First-principles data

Ti$_{2}$MoC$_{2}$Si [P3m1, trigonal], $\mathrm{Mo_{Ti}}^{0}$ (site 3 of 4), cell size N$_{atoms}$ = 48 / DFT-PBEsol / electronic density of states near the Fermi level (within about 0.4 eV) 0.422 states/eV per atom
Rh2ZnPdBi8 [I4/mmm] / r2SCAN+SOC (remark: doubtful) / electronic density of states near the Fermi level (within about 0.4 eV) 0.363 states/eV per atom / mixing energy relative to RhPdBi$_{4}$ and RhZnBi$_{4}$ in the P4/mmm structure -17.77 meV per atom
Lu4Rh7Ge6 [Im-3m], neutral Rh interstitial, 34-atom cell / DFT (r2SCAN) / electronic density of states near the Fermi level (within about 0.4 eV) 0.407 states/eV per atom
Hf$_{6}$PdRhCo$_{2}$Cu$_{2}$Al$_{6}$ [P$\bar{6}$, hexagonal] / DFT (r2SCAN) (remark: doubtful: the average over energy may be far from the value at the Fermi level itself, and can even change the other way) / electronic density of states near the Fermi level (within about 0.4 eV) 0.363 states/eV per atom
Co$_{6}$BSnPb [F$\bar{4}$3m, cubic] / DFT-PBEsol / electronic density of states near the Fermi level (within about 0.4 eV) 1.267 states/eV per atom / spin polarisation of the electronic states near the Fermi level -32.22 % / Hill-averaged shear modulus G$_{H}$ 89.47 GPa / VRH Young's modulus 233.0 GPa / largest on-site spin moment 0.507 μ_B / mixing energy relative to Co$_{6}$BSn$_{2}$ and Co$_{6}$BPb$_{2}$ in the Fm$\bar{3}$m structure 5.276 meV per atom
ordered Ba$_{0.75}$Ca$_{0.25}$ [C2/m, monoclinic], $\mathrm{Hf_{Ca}}$, 1 out of 8 / vdW-DF2 / electronic density of states near the Fermi level (within about 0.4 eV) 1.778 states/eV per atom
Ba4Rh2AuZn [P-6m2], neutral Zn-on-Au antisite, 32-atom cell / r2SCAN+SOC / electronic density of states near the Fermi level (within about 0.4 eV) 0.721 states/eV per atom
Ni$_{6}$Ge$_{2}$Si [P$\bar{6}$2m, hexagonal] / vdW-DF3-opt2 / electronic density of states near the Fermi level (within about 0.4 eV) 0.433 states/eV per atom
L12 FePt$_{3}$ [Pm$\bar{3}$m, cubic], $\mathrm{Sc_{Fe}}$, 1 out of 8 / TM (remark: not the ground state) / electronic density of states near the Fermi level (within about 0.4 eV) 0.925 states/eV per atom / spin polarisation of the electronic states near the Fermi level -29.79 % / total spin magnetic moment of the cell 31.28 μ_B / largest on-site spin moment 3.343 μ_B
Y-Pt-Ga compound Y$_{2}$PtGa$_{8}$ [P4/mmm, tetragonal] / DFT (r2SCAN) / electronic density of states near the Fermi level (within about 0.4 eV) 0.333 states/eV per atom
Hf$_{3}$NbAl$_{2}$C$_{2}$ (hafnium niobium aluminum carbide) [P3m1, trigonal], $\mathrm{V_{Hf}}^{0}$ (site 3 of 3), cell size N$_{atoms}$ = 32 / hybrid DFT (HSE06) / electronic density of states near the Fermi level (within about 0.4 eV) 0.390 states/eV per atom
Hf$_{4}$ZnInC$_{2}$ (hafnium zinc indium carbide) [P$\bar{6}$m2, hexagonal], $\mathrm{Cd_{In}}$, 1 out of 4 / DFT (LDA) / electronic density of states near the Fermi level (within about 0.4 eV) 0.539 states/eV per atom
TaNb$_{4}$Cu$_{4}$Si$_{4}$ (tantalum niobium copper silicide) [I4/m, tetragonal], $\mathrm{Fe_{Cu}}$, 1 out of 8 / r2SCAN+rVV10 / electronic density of states near the Fermi level (within about 0.4 eV) 0.362 states/eV per atom / spin polarisation of the electronic states near the Fermi level -12.82 % / total spin magnetic moment of the cell 2.807 μ_B / largest on-site spin moment 2.489 μ_B
ordered Sn$_{0.2}$Ge$_{0.8}$ [Imma, orthorhombic], $\mathrm{Ga_{Sn}}$, 1 out of 6 / DFT (r2SCAN) / electronic density of states near the Fermi level (within about 0.4 eV) 0.117 states/eV per atom
Cu2NiAsS4 [I-42m] / hybrid DFT (HSE06) / electronic density of states near the Fermi level (within about 0.4 eV) 0.337 states/eV per atom
TmRe2 [P63/mmc] / DFT (r2SCAN) / electronic density of states near the Fermi level (within about 0.4 eV) 1.484 states/eV per atom / spin polarisation of the electronic states near the Fermi level -58.52 % / largest on-site spin moment 1.751 μ_B
Ir-Pd compound IrPd$_{3}$ [I4/mmm, tetragonal], $\mathrm{V_{Pd}}^{0}$ (site 1 of 2), cell size N$_{atoms}$ = 32 / BEEF-vdW / electronic density of states near the Fermi level (within about 0.4 eV) 1.507 states/eV per atom
Ga-Al compound Ga$_{2}$Al [P4/mmm, tetragonal] / HISS / electronic density of states near the Fermi level (within about 0.4 eV) 0.329 states/eV per atom
W$_{2}$B (tungsten hemiboride) [I4/mcm, tetragonal], $\mathrm{Se_{B}}$, 1 out of 8 / HSEsol / electronic density of states near the Fermi level (within about 0.4 eV) 0.424 states/eV per atom
Pt2Al3 [P-3m1] / rVV10 / electronic density of states near the Fermi level (within about 0.4 eV) 0.191 states/eV per atom
K3TiNb2O9 [P-3m1], neutral Ti-on-Nb antisite, 30-atom cell / hybrid DFT (HSE06) / electronic density of states near the Fermi level (within about 0.4 eV) 0.371 states/eV per atom
Zn$_{3}$GaO$_{4}$ (zinc gallium oxide) [I$\bar{4}$2m, tetragonal], $\mathrm{H_{i}}^{0}$, cell size N$_{atoms}$ = 32 / DFT (LDA) / electronic density of states near the Fermi level (within about 0.4 eV) 0.096 states/eV per atom
Pd-Ag compound Pd$_{7}$Ag [Fm$\bar{3}$m, cubic], $\mathrm{Ag_{Pd}}^{0}$ (next to 12 Pd), cell size N$_{atoms}$ = 32 / DFT (r2SCAN) / electronic density of states near the Fermi level (within about 0.4 eV) 1.265 states/eV per atom
Ti-Ru-Al compound TiRu$_{3}$Al$_{2}$ [P4/mmm, tetragonal], $\mathrm{Ru_{Al}}^{0}$, cell size N$_{atoms}$ = 24 / optB86b-vdW / electronic density of states near the Fermi level (within about 0.4 eV) 0.625 states/eV per atom